Computed values

## BaYCu₂Ge₂ (P3̄m1)
mBEEF results
density of electronic states g(E) within roughly 0.4 eV on either side of the Fermi level: 0.414 states/eV per atom

## La₂NiN₂ (I4/mmm)
OFR2 results
remark: doubtful: the average over energy may be far from the value at the Fermi level itself, and can even change the other way
density of electronic states g(E) within roughly 0.4 eV on either side of the Fermi level: 0.405 states/eV per atom